DFT results

formula; space group; case; method; result
Sn3AlZn4Sr2; No. 115; Y_Sr, 1/8 substitution; HSE06; substitution energy 0.30 eV
Sc3CoGa3Sn2; P-62m; -; PBEsol; volume per atom 18.5 Å^3/atom